- Si(111), with one H on each top Si atom, after 5.2 exchanges per nm² of H for Cl, one impact of a neutral 25 eV Ar atom, incident along the normal, on a line that passes 1.16 Å from Cl 2.0 Å above the top and 1.16 Å from Si 0.1 Å below the top, slab at 0 K: PBEsol molecular dynamics (remark: not checked against measurements; one trajectory, not a mean) number of the slab's bonds left broken between the atoms that remain, after relaxing 2, newly formed bond count in the slab among the atoms that remain, after relaxation 2